First-principles data

compound	system	functional	remark	co-adsorption energy of both molecules before reaction (negative if bound) [eV]	reaction energy (from the separated reactants to the separated products) [eV]	reaction energy (from the separated reactants to the adsorbed products, before desorption) [eV]	desorption energy of both gaseous products [eV]
β-Si$_3$N$_4$(0001) surface with 6.0 NH$_2$ groups and 6.0 NH groups per nm²	etch step (*N)2(*NH)Si(OH) + HF(g) + H2O(g) → (*N)2(*NH)SiF + H2O(g) + H2O(g) (HF replacing OH, with H2O as the proton's relay), 1.50 nm² surface cell	r2SCAN+rVV10	not checked against measurements	-1.37	-0.28	-1.36	1.09
(110)-oriented silicon in which every top surface atom carries one H atom	etch step (*Si)(*SiH)2SiH + HF(g) + H2O(g) → (*Si)(*SiH)2SiF + H2(g) + H2O(g) (HF replacing H, with H2O as the proton's relay), 1.25 nm² surface cell	r2SCAN+rVV10	not checked against measurements	-0.71	-1.01	-1.29	0.28
α-cristobalite SiO$_2$(101) surface with a single-silanol density of 4.9 nm⁻²	reaction O-AlEt2* + H2O + H2O → O-AlEt(OH)* + C2H6 + H2O (co-reactant's ligand exchange; following O-H* + AlEt3 → O-AlEt2* + C2H6; the grafted Al is bonded to one O and one OH of the surface), 1.63 nm² surface cell	ωB97M-V//r2SCAN+rVV10	not checked against measurements	-1.41	-1.86	-3.04	1.18